Simulation summary

Q: What does r2SCAN+rVV10 give for O at an interstitial site in cubic CdMg3Te4 (space group #215) (an ordered alloy)?
A: The minimum O–Mg interatomic distance in charge state +1 is 1.97 Å and the minimum O–Mg interatomic distance in charge state -2 is 1.95 Å.